Computed values

- Bi$_2$Pt$_2$O$_7$ (bismuth platinum oxide) [No. 227]: r2SCAN meta-GGA computed electronic band gap 1.03 eV
- La$_3$SiN$_4$F [No. 62]: r2SCAN meta-GGA computed electronic band gap 2.37 eV
- ν-DyBO$_3$: r2SCAN meta-GGA (remark: 4f levels left out) computed electronic band gap 6.13 eV
- Sr$_2$CoSe$_3$O$_9$ [No. 2]: r²SCAN+U computed electronic band gap 3.50 eV